First-principles data

Compound; Symmetry; System; Functional; Remark; Result
cubic perovskite AlO3Y; -; -; HSE06@PBE; -; computed band gap 4.67 eV
Cd3Na2Se4; P-43m; -; optB88-vdW; -; conduction-band effective mass 0.10 mₑ
CuIn2Sn2; C2/c; -; MACE-MPA-0 (machine-learned potential); -; lowest zone-centre optic mode frequency (negative when imaginary) 29.64 cm-1
CMoN3TaV2; P3m1; biaxial ε_∥ = -1.2%, (0001) plane; GGA-PBEsol; doubtful: it includes the strain energy of another functional's geometry; elastic strain energy -2.293 meV/atom